Task: estimate the LAK with a full core hole on r²SCAN geometries result for an O atom (of a hydroxyl; neighbours Zn at 1.86 Å (which has 3 O), Zn at 1.96 Å (5 O); H at 0.983 Å; 0.98 Å from the defect) at interstitial H (charge +1; as a hydroxyl; nearest metals Zn at 2.3 Å, Zn at 2.4 Å, Ga at 2.5 Å, Ga at 2.8 Å and In at 3.2 Å) in a-InGaZnO$_{4}$ (cooling rate 270 K/ps) (1 eV broadening, energy scale calibrated to ZnO's measured peak) (remark: such values missed their lab check; a learned potential made the glass).
Answer: X-ray absorption onset E$_{onset}$ at the O K edge (0.25 Mb criterion) 533.11 eV, centroid energy of the O K-edge absorption spectrum between 528 and 548 eV 539.49 eV, O K-edge XANES peak energy (peak 1 of 2) 536.9 eV and O K-edge absorption peak energy (2nd of 2 peaks) 539.9 eV